ReWMoNbSe8 in Pmm2, No. 25, +1.5% biaxial strain in the (010) plane by LDA → theoretical energy gap 0.0 eV
CdZn4S2Se3 in Imm2, -3% biaxial strain in the (100) plane by r2SCAN → me* 0.15 m₀
LaMnTiSi2 in I-4m2, on the lattice of LaMnTiGe2 by MS-PBEl (remark: doubtful) → total magnetic moment per atom 0.4 μB per atom
Rh in Fm-3m, -2% biaxial strain in the (110) plane by PBEsol → electronic density of states near the Fermi level (within about 0.2 eV) 1.248 states/eV per atom, Fermi velocity averaged over the Fermi surface 6.273 10⁵ m/s, strain energy 22.31 meV atom⁻¹, mean in-plane normal stress in the tension-positive convention -13.48 GPa
C50H56F4N4S2 in P-1, No. 2 by rMS-RPBEl (remark: doubtful) → direction-averaged hole mass mh (harmonic mean) 3.899 m₀
Rh3Hf2Y2 in R-3m, No. 166 by PBEsol → formation energy -0.8 eV/atom
Ta2Mo5 in C2/m, on the lattice of V2Mo5 by r2SCAN → Debye characteristic temperature from elastic data 446.1 K
pyrite-type lead dioxide by LDA → isotropic aggregate VP 4.794 km s⁻¹, S-wave velocity of the polycrystalline material 2.443 km s⁻¹, Debye characteristic temperature from elastic data 346.6 K